{"formula": "Ba2Pd6GeAs", "sg": "No. 166", "xc": "DFT (PBEsol)", "compression modulus [GPa]": 97}